Simulation summary

- Mg2Rh4AlGe in P4/mmm: r²SCAN B0 179 GPa
- tetragonal Ba4Fe3O10 in #139: r²SCAN+U B0 121 GPa
- monoclinic C14H14AgClN4O6 in #15: r²SCAN+rVV10 B0 24 GPa
- Zr6AuSn2 in P-62m: r²SCAN B0 117 GPa
- tetragonal Mn3Rh4Sn in #139: r²SCAN B0 176 GPa
- TiIrS4 in P2/m: r²SCAN+rVV10 B0 48 GPa
- Ga2CrMoO6 in C2/c: r²SCAN+U B0 181 GPa
- schafarzikite-type MnO4Sb2: r²SCAN+U B0 47 GPa
- PrTi2Al20 in Fd-3m: r²SCAN B0 93 GPa
- monoclinic C18H12CoN2S2 in #14: r²SCAN+rVV10 B0 17 GPa
- triclinic SrC4O4·3H2O in #2: r²SCAN+rVV10 B0 44 GPa
- hexagonal CuSiTi in #189: r²SCAN B0 151 GPa
- CaMg5Sn6 in Immm: r²SCAN B0 49 GPa
- tetragonal Co3Hf2Zr in #123: r²SCAN B0 145 GPa
- La3Mo2O10 in P1: r²SCAN+U B0 97 GPa
- trigonal F6LiMnV in #150: r²SCAN+U B0 84 GPa